First-principles data

Experimentally, Si0.5Ge0.5 (alloy, amorphous) has an optical gap of 1.45 eV (film, hydrogenated a-Si,Ge:H, about 50 at.% Ge, glow discharge, Tauc plot). When SiGe(100) (Pmma, no. 51) (hydrogen-terminated film, 4.0 Å thick) is calculated with PBE, the theoretical electronic band gap is 2.13 eV.
When WN(10-10) (P63mc, no. 186) (10.1 Å thick layer) is calculated with PBE, the surface energy σ is 1.04 J/m².
We ran LDA on TiWSi4(110) (F222, no. 22) (4.0 Å thick layer) and found that its D(E) averaged from about 0.2 eV below to about 0.2 eV above E_F is 0.603 states/eV per atom.
We ran HSE06@PBE on LuNbO4(110) (I41/amd, no. 141) (7.6 Å thick layer) and found that its EA is 3.08 eV.
When a 2D form of InGaS2 (R3m, no. 160) (3 layers thick) is calculated with PBE+D3(BJ), the mean nearest-neighbour distance is 2.446 Å, the thickness d from the bottommost to the topmost atom is 20.70 Å and the average interlayer distance d is 7.880 Å.
We ran PBE+D3(BJ) on MgZn3O4 (Cm, no. 8) and found that its V/N is 12.1 Å³/atom.
We ran r²SCAN+rVV10 on NaBi(101) (P4/mmm, no. 123) (11.3 Å thick layer) (remark: doubtful) and found that its D(E) averaged from about 0.2 eV below to about 0.2 eV above E_F is 0.502 states/eV per atom.
Measurements on SiO2 (low quartz (α-quartz), P3121) find a formation enthalpy of -910.9 kJ/mol, or -3.147 eV/atom (298 K). We ran PBE on SiO2 (I-4, no. 82) and found that its formation energy is -2.81 eV atom⁻¹.
When AuAg2 (P-3m1, no. 164) is calculated with PBEsol (remark: doubtful), the D(E) averaged from about 0.4 eV below to about 0.4 eV above E_F is 0.270 states/eV per atom.
When cotunnite SrF2(001) (3.7 Å thick layer) is calculated with LDA, the EA is 0.94 eV.
We ran AM05 on CsRbKScH6 (F-43m) and found that its electron effective mass is 0.82 m₀.
We ran rev-vdW-DF2 on a neutral O interstitial in trigonal Te (P3221) (27-atom cell) and found that its displacement d_max of the most displaced host atom is 0.422 Å.